Computed values

Formula	Space group	Case	Theory	Remark	Isotropic ¹¹B hyperfine coupling a [MHz]	Axial ¹¹B hyperfine coupling b (A∥ = a + 2b) [MHz]
BN	F-43m	B on N's site, charge +3, spin 1/2, about C1 symmetry, nucleus: B with 2 N at 1.58 to 1.70 Å and 3 B at 1.67 to 1.87 Å, part of the defect and with the most spin	r2SCAN on HSE06 geometries	this charge is never the stable one; in a test radical the isotropic part was over 25% off the all-electron value	53.0	34.1